Computed values

tetragonal Ti2Sr2As2OF2 in I4/mmm, (1 0 0)-oriented surface, d_slab = 6.0 Å; DFT-LDA (remark: doubtful: it includes the strain energy of another functional's geometry); E_surf: 1.41 J/m²
Y5Bi4Se in I4/m, (100) surface, 14.5 Å film; r²SCAN+D3(BJ)-ATM+SOC (remark: doubtful: it includes the strain energy of another functional's geometry); E_surf: 0.88 J/m²
monoclinic Zn4HgSeTe4 in Cm, (0 1 0)-oriented surface, d_slab = 4.3 Å; PET-MAD-S 1.6 (machine-learned potential); E_surf: 0.26 J/m²
AgCu2Al in Pmmn, (001) surface, 14.0 Å film; r²SCAN+SOC; E_surf: 1.08 J/m²
UPS in P4/nmm, (100) surface, 7.4 Å film; MACE-MPA-0 (machine-learned potential); E_surf: 1.10 J/m²
trigonal InAuSb in P3m1, (11-20)-oriented surface, d_slab = 12.2 Å; r²SCAN; E_surf: 0.57 J/m²
orthorhombic AlInAsSb in Pmmn, (1 0 0)-oriented surface, d_slab = 7.5 Å; r²SCAN (remark: doubtful: it includes the strain energy of another functional's geometry); E_surf: 0.32 J/m²
tetragonal RuTaZr in I4mm, (1 0 0)-oriented surface, d_slab = 11.1 Å; GGA-PBEsol; E_surf: 2.81 J/m²
trigonal W7V2 in P-3m1, (10-10)-oriented surface, d_slab = 15.2 Å; HSEsol (remark: doubtful: it includes the strain energy of another functional's geometry); E_surf: 4.04 J/m²
hexagonal Zn2Ni6Ge in P-62m, (10-10)-oriented surface, d_slab = 11.7 Å; r²SCAN+rVV10; E_surf: 2.24 J/m²
orthorhombic CuAu3 in Pmmn, (1 0 0)-oriented surface, d_slab = 11.6 Å; HSE12s (remark: doubtful: it includes the strain energy of another functional's geometry); E_surf: 0.84 J/m²
rhombohedral Zn2Cd2MgSe5 in R3m, (11-20)-oriented surface, d_slab = 6.2 Å; r²SCAN+D3(BJ)-ATM; E_surf: 0.51 J/m²
rhombohedral ordered PbS0.5Te0.5 in R3m, (11-20)-oriented surface, d_slab = 12.8 Å; r²SCAN+rVV10+SOC (remark: doubtful: it includes the strain energy of another functional's geometry); E_surf: 0.39 J/m²
tetragonal Tl2BeSiTe4 in I-42m, (1 0 0)-oriented surface, d_slab = 12.5 Å; PET-OMat-S (machine-learned potential); E_surf: 0.12 J/m²
monoclinic ordered KTe0.5Se1.5 in P21/c, (0 0 1)-oriented surface, d_slab = 6.3 Å; GGA-PBEsol; E_surf: 0.12 J/m²
Ta4WMo5 in P4/mmm, (110) surface, 6.8 Å film; r²SCAN+SOC (remark: doubtful: it includes the strain energy of another functional's geometry); E_surf: 3.12 J/m²